Zr2TiS3H3I3 (space group Cm), on the lattice of Zr2TiS3H3Br3; r2SCAN+D3(BJ); mean nearest-neighbour distance 2.295 angstrom; mean distance between the iodine site and the 6 closest atoms 2.856 angstrom
K2LiAs (space group R3m), on the lattice of K2LiP; r²SCAN; mean nearest-neighbour distance 3.010 angstrom; mean distance between the arsenic site and the 3 closest atoms 2.748 angstrom